Simulation summary

Crystal & Symmetry & Method & Net magnetic moment [μB per atom] \\
\hline
BiAsBr5Cl & P-1, no. 2 & r²SCAN+D4 & 0.00 \\